formula & functional & remark & log10(k$_1$/s⁻¹), forward step, T = 200 °C & log10(k$_1$/s⁻¹), forward step, T = 300 °C & log10(k$_1$/s⁻¹), forward step, T = 400 °C \\
\hline
SiHCl$_2$(ads) → SiCl$_2$(ads) + H(ads) on CoSi(100) with mixed Co/Si termination & harmonic transition-state theory on rev-vdW-DF2 & this method missed its lab check on barriers & 10.7 & 11.2 & 11.6 \\